Calculated properties

pyridine adsorbed on a free monolayer of MoS2, coverage 0.72 per nm², intact
functional: RPBE-D3//r²SCAN+rVV10
remark: not checked against measurements
adsorption energy (negative if bound): -0.50 eV

amorphous InGaZnO4 of low density (5.53 g/cm³), O atom (bonded to 2 Ga and 2 Zn; to 2 Ga and 1 Zn without the defect; 3.15 Å from the defect) at interstitial H (charge +1; as a hydroxyl; nearest metals Zn at 2.5 Å, Ga at 2.5 Å, Zn at 2.5 Å, Ga at 2.7 Å and Zn at 3.0 Å)
functional: r2SCAN meta-GGA
remark: not checked against measurements; a learned potential made the glass; without the cell's charged background, about 0.2 eV higher per unit of positive charge; with the core hole its sign may differ
initial-state contribution to the O 1s binding energy shift from the average over O atoms in the defect-free film: 0.40 eV
initial-state ΔBE(O 1s) vs. the same atom without the defect: 0.17 eV

gas-phase abstraction Ru(cymene)(tmm) + OH → Ru(cyclo[C(CH(CH2)(CH3))CHCHC(CH3)CHCH])(tmm) + H2O, cymene: p-cymene, tmm: trimethylenemethane
functional: ωB97X-D3(BJ)
reacting C-H bond length in reactant 1: 1.10 Å
Mayer bond order (MBO) of the reactive C–H bond in the first reactant: 0.97
Ru Hirshfeld charge (first reactant): 0.34 e
first-reactant Hirshfeld net charge on the reacting C: -0.12 e

AlIr in Pm-3m, no. 221, (100) cleavage, cut between atomic planes 1.50 Å apart, with Al outermost on one side and Ir on the other
functional: r2SCAN meta-GGA
unrelaxed E_sep (opening δ = 1.05 Å): 3.285 J m-2
unrelaxed E_sep (opening δ = 1.4 Å): 4.318 J m-2
unrelaxed E_sep (opening δ = 1.9 Å): 5.391 J m-2
unrelaxed E_sep (opening δ = 2.6 Å): 6.275 J m-2
unrelaxed E_sep (opening δ = 3.6 Å): 6.840 J m-2
unrelaxed cleavage energy at full separation: 7.026 J m-2

gas-phase electron-impact dissociative ionization SiFBr2 + e⁻ → Br⁺ + SiFBr + 2e⁻
functional: CCSD(T)//ωB97X-D3(BJ)
remark: not checked against measurements
thermochemical threshold E_th(0 K): 13.68 eV

W (110), bare, bis(ethylcyclopentadienyl)ruthenium adsorbed on a full inhibitor layer of bis(dimethylamino)dimethylsilane (bound by SiMe2(NMe2)2 → SiC4H12N* + C2H6N*; 1.3 per nm²), less one molecule per cell,, 1.48 nm² cell
functional: r²SCAN+rVV10
shortest C–W distance between the molecule and the surface (C in the molecule, W in the surface): 2.19 Å
shortest Ru–W distance between the molecule and the surface (Ru in the molecule, W in the surface): 2.44 Å
height of the precursor Ru atom above the topmost heavy atom of the undisturbed layer: -1.7 Å
Bader charge of the adsorbate: -2.25 e

gaseous RuF, name: ruthenium monofluoride
functional: CCSD(T)//ωB97X-D3(BJ)
remark: not checked against measurements; includes a large, rough spin-orbit shift; not a one-electron transition, so may not be a spectrum's first strong band
E(neutral) − E(anion) with both at the neutral equilibrium geometry: 1.52 eV
first VDE of the corresponding monoanion: 1.62 eV

the third transition state in the aqueous cleavage of the Si-O bond of Si(OH)2-O in the ring Si(OH)2O(Si(OH)2O) (a cluster model of strained SiO2) by H3PO4, 3 further explicit waters, etchant at 1 mol/L, associative path; at this point: Si-O breaks and 3 H transfers
functional: ωB97M-V/SMD//B3LYP-D4
Si-O WBO (bond to leaving group): 0.40
charge of the central Si in Knizia's intrinsic atomic orbital scheme: 1.90 e
IAO charge on the leaving O: -0.93 e

loss of one H atom from adsorbed CH2CHCC to the Mo(110) surface, leaving CHCHCC* and H*
functional: RPBE//rev-vdW-DF2
forward activation barrier from the adsorbed reactant: 0.57 eV

N-terminated rock-salt TaN(111) / L12 Al3Sc(111) junction, listed from the bottom up, matched at 13:4 surface cells, strained by up to 1.6%, each crystal's close-packed rows turned from the last one's by 14°
functional: r2SCAN meta-GGA
remark: an idealized interface; a lower structure may exist
areal net Bader charge density of the lower TaN slab: -9.8 e/nm²
net Bader charge per unit area of the upper Al3Sc: 9.8 e/nm²

SiMe3(NHSiMe3) adsorbed on a free monolayer of h-BN, coverage 0.74 per nm², intact
functional: rev-vdW-DF2//r²SCAN+rVV10
remark: not checked against measurements
adsorption energy (negative if bound): -0.49 eV

Si segregated to the Σ11 (113)[1-10] symmetric tilt GB in face-centred cubic Cu, substituting for Cu, 3.14 solute atoms per nm²
functional: r²SCAN + Landauer transport
remark: this method missed its lab check on pure metals' clean boundaries; may not be converged
RA_doped − RA_clean: 0.137 fΩ m²
area-specific resistance: 0.202 fΩ m²
mean electron reflection probability: 18.7 %
specific Landauer conductance (per unit area): 0.9225 ×10¹⁵ S/m²

gaseous InCl2(OAc)
functional: PBE0-D3(BJ)
permanent dipole moment: 3.50 D
E(HOMO): -9.13 eV
theoretical H-L gap: 7.02 eV
ZPVE: 141.1 kJ/mol
standard molar entropy at 298 K: 415 J/(mol K)
harmonic vibrational frequency of the most intense IR band: 1520 cm-1

SiOCN (amorphous, 11 at% H, model formula Si40O40N18C10H14), one Kr atom, at one cell's lowest site, centred 2.85 Å from the nearest atom of the undisturbed glass, closest contact Kr to H 2.85 Å, at rest
functional: r²SCAN+rVV10
remark: the glass is a bond-switching model
highest harmonic vibrational wavenumber of the guest in the rigid glass: 70 cm-1
harmonic vibrational frequency of the guest's 2nd highest mode with the glass atoms frozen: 50 cm-1
3rd highest harmonic frequency of the guest (host atoms fixed): 30 cm-1

α-cristobalite SiO2(101) slab terminated by 2.4 Me3SiO and 2.4 OH groups per nm² of surface, O atom (in O3; bonded to O, and to C of the surface; accepting an H bond from O) of reacted O3 (turned into CH3O3 (with CH3 from the slab, on Si)), coverage 0.61 per nm²
functional: HSE06 ΔSCF on r²SCAN+rVV10 geometries
remark: not checked against measurements; one of several forms of this termination; other products may be lower; less sure, as electrons probably drifted into a level that the hole pulls down
core-level O 1s binding-energy shift (relative to O bonded to 2 O in gaseous O3): -8.43 eV

a regular Si-O bond near the interface of SiO2 on the polar faces of GaN, 1.3 Å into the amorphous SiO2 from interface 1, the Ga face, (0001), of GaN against SiO2, total charge 0, reaction: Si-O + H2O → Si-OH + H-O
functional: HISS
remark: one path at one site in one model; an end point may not be fully relaxed; more than one step, with one saddle converged; the path dips below its end; the products have a lower arrangement; not checked against measurements
activation energy of the reverse reaction: 1.96 eV

monoclinic zirconium oxide in P2_1/c, no. 14, V_O–V_O complex, charge -1, spin 1/2, on the O site with 4 Zr at a mean 2.21 Å and the O site with 4 Zr at a mean 2.21 Å, about Ci symmetry, nucleus: Zr with 6 O at 2.05 to 2.26 Å, 3.46 Å from the atom with the most spin, mean of 2 alike
functional: HSE06 hybrid DFT
remark: hardly checked against measurements for such a metal; the orbital term is left out, and may be large; the isotropic part lacks core polarization
⁹¹Zr anisotropic hyperfine coupling constant b (A∥ = a + 2b): -1.56 MHz

an isolated pair of neutral Sr and Te atoms, lowest electronic state found, positive if the Te end is positive
functional: scalar-relativistic r²SCAN
dipole moment with the atoms 2.2 Å apart: -7.34 D
dipole moment with the atoms 2.4 Å apart: -9.02 D
dipole moment with the atoms 2.6 Å apart: -10.3 D

short-circuited Pt(111)/wurtzite Al0.67Sc0.33N(0001)/Pt(111) capacitor, 8 cation planes thick, ordered alloy with zigzag chains of the rarer cation, fcc Pt strained to fit the film, abrupt single-domain model, with Si in place of all the outermost cations at its top interface, at the bottom electrode
functional: spin-polarized r²SCAN+rVV10 on geometries relaxed without spin
remark: the same calculation in r2SCAN+rVV10 missed its lab check; an electrode reconstructed; includes any change in the interface's bonding
n-type Schottky barrier for P away from the electrode relative to P toward it: -0.40 eV

gas-phase dissociative ionization e⁻ + HfPhCl3 → HfPhCl2⁺ (rearranged) + Cl + 2 e⁻
functional: PBE0-D3(BJ)//ωB97X-D3(BJ)
remark: not checked against measurements
thermochemical threshold E_th(0 K): 11.94 eV

HfSiO4/Si(001) stack, O atom (bonded to 2 Si at 1.70 to 1.72 Å and 1 Hf at 2.47 Å; 0.2 Å into the amorphous HfSiO4 from the interface) in a stack
functional: PBEsol ΔSCF on HSE06 geometries
remark: atoms' shifts narrowly missed their lab check; one small model of the interface
O 1s XPS peak shift towards higher binding energy from the average position inside the amorphous HfSiO4: 0.60 eV
initial-state component of the oxygen 1s chemical shift from the mean peak position inside the amorphous HfSiO4: 1.30 eV
ΔBE(O 1s) from final-state screening (vs. a-HfSiO4 interior average): -0.70 eV

M-phase (P21/c) Hf0.5Zr0.5O2 (010) film with 6 layers of metal ions and vacuum on both sides, Hf and Zr in alternate planes, at -1.5% biaxial strain, bare
functional: HSE06 on r²SCAN+rVV10 geometries
remark: not checked against measurements; the k-mesh can miss a band edge
bulk-based electron affinity of the surface with the higher vacuum level: 3.58 eV
depth of the bulk conduction band minimum below vacuum on the lower-vacuum-level side: 3.55 eV

Pt in hcp Ru at the symmetric tilt grain boundary with boundary plane (10-12) and rotation axis [1-210], substituting for Ru 3.4 Å from the boundary plane, one solute atom per 0.69 nm²
functional: r2SCAN meta-GGA
remark: this method missed its lab check
energy of the segregated solute minus that of the solute on a substitutional site in bulk Ru: -0.03 eV

isolated neutral Ar–Pd atom pair, lowest electronic state found, head-on collision, by centre-of-mass energy
functional: scalar-relativistic r²SCAN
remark: not checked against measurements
classical turning point at 1 eV: 1.943 Å
classical turning point at 3 eV: 1.773 Å
classical turning point at 10 eV: 1.543 Å
classical turning point at 30 eV: 1.302 Å
classical turning point at 100 eV: 1.027 Å
classical turning point at 300 eV: 0.803 Å